We ran DFT (PBEsol) on the (0 0 1) face of Hf2IrPd (space group C2/m) (thickness t = 6.6 Å) and found that its density of states within about 0.2 eV of the Fermi level is 1.011 states/eV per atom.

We ran DFT (PBEsol) on Hf substituting for Zr in ZrTa3Nb4 (space group P4/mmm) (1 in 4) and found that its substitution energy is -0.04 eV.

When a neutral hafnium-site vacancy (VHf) in Be2Hf (space group P6/mmm) (calculated in a cell of 36 atoms) is calculated with DFT (PBEsol), the density of states within about 0.4 eV of the Fermi level is 0.566 states/eV per atom.

When the (10-11) surface of RuIr3 (space group P63/mmc) (9.6 Å film) is calculated with optB88-vdW (remark: doubtful: it includes the strain energy of another functional's geometry), the surface energy is 3.21 J/m².

When a two-dimensional crystal of PSe2Ti2 (space group R-3m) (3L) is calculated with DFT-LDA, the density of states within about 0.2 eV of the Fermi level is 0.418 states/eV per atom.

We ran r2SCAN meta-GGA on the (1 1 0) face of BiCuSnTe3 (space group P21/m) (thickness t = 7.7 Å) and found that its ionization potential is 4.76 eV.

When a two-dimensional crystal of AlPS4 (space group C2/m) (2L) is calculated with r2SCAN+D4, the mean electron effective mass is 0.48 electron masses.

We ran HSE06 hybrid DFT on the (1 0 0) face of HfO8SiTi2 (space group Imm2) (thickness t = 9.6 Å) and found that its electron affinity is 5.59 eV.

We ran DFT-LDA on a neutral phosphorus-on-copper antisite defect (PCu) in CuIMgP (space group Pmm2) (calculated in a cell of 32 atoms) and found that its density of states within about 0.4 eV of the Fermi level is 0.396 states/eV per atom.

When a neutral Zr vacancy (6-fold site) in Zr5GaSn2 (space group C2/c) (32-atom cell) is calculated with HSE06 hybrid DFT, the density of states within about 0.4 eV of the Fermi level is 0.754 states/eV per atom.

When AlGaInN2P (space group C2) is calculated with SevenNet-l3i5 (machine-learned potential), the shear modulus (Hill average) is 38.50 GPa, the Young's modulus (Hill average) is 102.9 GPa, the highest zone-centre vibration of the computed cell is 568.7 cm⁻¹, the energy of mixing from Ga2AlN2P and In2AlN2P in the Imm2 structure is 1.555 meV/atom, the Poisson's ratio (Hill average) is 0.336 and the Vickers hardness (empirical estimate) is 5.814 GPa.

We ran HSE06 hybrid DFT on the (10-11) face of Al7Ta6 (space group R-3m) (thickness t = 13.1 Å) (remark: doubtful: it includes the strain energy of another functional's geometry) and found that its surface energy is 2.13 J/m².